Simulation summary

rev-vdW-DF2 predicts that the surface reaction Ta(NH₂)I₂* → TaI₂* + NH₂* on the N termination of ε-phase TaN(10-11) has a Ta-N distance in the transition state (breaking bond) of 3.42 Å, a magnitude of the transition state's imaginary frequency (rigid slab) of 141 cm-1, a net Bader charge on the adsorbate in the transition state of -0.11 e and a zero-point correction to the forward barrier of -0.04 eV.